Calculated properties

hexagonal zinc sulfide, -0.5% uniaxial deformation along [0001] by Stillinger-Weber (force field) → frequency of the lowest Γ-point optical mode (negative values denote imaginary frequencies) 87.14 cm^-1
TiGe3 (I4/mmm, No. 139) by rev-vdW-DF2 → frequency of the lowest Γ-point optical mode (negative values denote imaginary frequencies) 43.84 cm^-1